First-principles data

Calculations on a two-dimensional structure of Bi1 Sb1 Te3 (space group P21/m, #11) (number of layers: 1) with r2SCAN+D3(BJ) yield a cleaving energy of 0.32 J m-2.